First-principles data

According to GGA-PBEsol, the band of the symmetric C-H stretch of CH3 bonded to Si (3 modes per cell) at the reacting site before the step O-SiMe3* + ZnEt2 → O-ZnEt* + SiMe3Et (earlier: SiMe3(NMe2) binds at O-H and loses NMe2 as HNMe2) on (101) surface of α-cristobalite SiO2 with 4.9 Q³ silanols/nm² (slab model with a cell area of 1.6 nm²) (remark: not checked against measurements) has an infrared intensity (per cell, field normal to the surface) of 1.6 km/mol.

According to GGA-PBEsol, the band of the bend of SiH bonded to three Si (2 modes per cell) beside the reacting site before the step H2O(g) → OH* + H* (at two bonded surface atoms (bare Si and bare Si)) on otherwise H-covered Si(110) (1.3 nm² cell) (remark: not checked against measurements; rough, from few k-points) has an infrared intensity (per cell, summed over both in-plane directions) of 560 km/mol.

At the GGA-PBEsol level, the band of the N-H stretch of hydrogen-bonded NH bonded to two Si (the higher in wavenumber of 2 such; one mode per cell) at the reacting site after the step N-H* + SiHCl3 → N-SiHCl2* + HCl on β-phase Si3N4 (0001) surface with areal densities of 6.0 NH2/nm² and 6.0 NH/nm² (slab model with a cell area of 1.5 nm²) (remark: not checked against measurements; the product may have lower forms; rough, from few k-points) shows an infrared intensity (per cell, summed over both in-plane directions) of 420 km/mol.

At the GGA-PBEsol level, the band of the symmetric Ga-C stretch of CH2 bonded to C and Ga (2 modes per cell) at the reacting site after the step O-H* + GaEt3 → O-GaEt2* + C2H6 on hydroxylated m-HfO2(-111) with 2.3 terminal and 2.3 bridging OH groups per nm² (slab model with a cell area of 1.3 nm²) (remark: not checked against measurements; the product may have lower forms; less sure, as it couples to atoms that were held) shows an infrared intensity (per cell, field normal to the surface) of 2.7 km/mol.

According to r²SCAN+rVV10, the band of the bend of OH bonded to two Zn (one mode per cell) at the reacting site before the step O-H* + SiH3(NiPr2) → O-SiH3* + HNiPr2 on amorphous InGaZnO4 with 6.9 OH per nm² (1.2 nm² cell) (remark: not checked against measurements; one small patch, and a learned potential made the glass) has an infrared intensity (per cell, field normal to the surface) of 2.3 km/mol.